Formula	Case	Theory	Remark	Result
a-Al<sub>2</sub>O<sub>3</sub> with a surface OH coverage of 7.2 per nm²	reaction O-[C4H12NSi]* + MoCp2H2 → O-MoH(C5H5)2* + [C4H12NSi]H (MoCp2H2 = bis(cyclopentadienyl)dihydridomolybdenum) at a full inhibitor layer of bis(dimethylamino)dimethylsilane (bound by SiMe2(NMe2)2 + H* → SiC4H12N* + C2H7N; 1.8 per nm²), 1.11 nm² surface unit cell	r²SCAN+rVV10	not checked against measurements; one patch of a glass that a learned potential made; the slab has a lower form	ΔE<sub>rxn</sub> (separated reactants → adsorbed products) 1.46 eV
Mo(PF<sub>3</sub>)<sub>6</sub>* → Mo(PF<sub>3</sub>)<sub>5</sub>* + PF<sub>3</sub>* on hex. MoSi<sub>2</sub>(10-11) (Si-term.)	-	optB88-vdW//rev-vdW-DF2	this method puts whole depositions too far uphill	ΔE<sub>rxn</sub> (species adsorbed separately) -0.58 eV